First-principles data

Si4GeC (Pm)
functional: WC
remark: doubtful: it includes the strain energy of another functional's geometry
E_form: 0.36 eV atom⁻¹